{"formula": "Hg2Mg2S3Se", "sg": "P3m1, no. 156", "xc": "PBE", "bulk modulus [GPa]": 50}
{"formula": "Al2NP", "sg": "Pmc21, no. 26", "xc": "PET-MAD-S 1.6 (machine-learned potential)", "elastic Debye temperature [K]": 694.1}
{"formula": "AlN2Sc", "sg": "P4/mmm, no. 123", "case": "+0.8% biaxial strain in the (100) plane", "xc": "PET-OMAD-S+D3(BJ) (machine-learned potential)", "volume [Å³ per atom]": 9.8}
{"formula": "2H-BaMnO3", "sg": "P63/mmc, no. 194", "case": "+2% biaxial strain in the (10-10) plane", "xc": "SevenNet-0 (machine-learned potential)", "remark": "not the ground state", "energy relative to the unstrained cell [meV/atom]": 5.905, "mean in-plane stress, positive in tension [GPa]": 3.156}
{"formula": "N4Nb3Ta", "sg": "P3m1, no. 156", "case": "at 3 GPa", "xc": "PW91", "density of states within about 0.2 eV of the Fermi level [states/eV per atom]": 0.543}
{"formula": "2H-CSi", "sg": "P63mc, no. 186", "case": "-1.5% uniaxial strain along [0001], other dimensions held", "xc": "GW (G₀W₀@PBE)", "calculated smallest direct gap [eV]": 4.858, "expt.": "unstrained CSi (3C, F-43m): smallest direct gap 5.8 eV (X5v-X1c critical point transition, assigned with band calculation, reflectivity)"}
{"formula": "AlGaP2", "sg": "R3m, no. 160", "case": "-3% uniaxial strain along [1-100]", "xc": "GLLB-SC", "mean electron mass [electron masses]": 0.31}
{"formula": "Nb4BPTe2", "sg": "P-3m1", "xc": "PBE", "energy of formation [eV per atom]": -0.48}